Calculated properties

| Compound | Space group | Theory | Result |
|---|---|---|---|
| tetragonal RaZnAm₂O₅ | I4/mcm | r²SCAN | magnetisation 1.05 T |
| monoclinic La₂CuGe | P2₁/m | r²SCAN | field gradient Vzz (Cu) 7.67 ×10²¹ V/m²; field gradient's asymmetry (Cu) 0.08; quadrupole coupling size (Cu) 40.8 MHz; highest NQR line (Cu) 20.4 MHz; field gradient Vzz (Ge) 2.23 ×10²¹ V/m²; field gradient's asymmetry (Ge) 0.36 |
| monoclinic Rb₂CdP₂Se₆ | P2₁/c | r2SCAN+rVV10 | mean Bader basin volume (Rb) 29.1 Å³; mean Bader basin volume (Cd) 18.5 Å³; mean Bader basin volume (P) 14.7 Å³; mean Bader basin volume (Se) 35.6 Å³ |
| monoclinic Hf₂NiP | P2₁/m | r²SCAN | colour CIELAB (L*) 71; colour CIELAB (a*) 3; colour CIELAB (b*) 3; colour CIELAB (C*) 4 |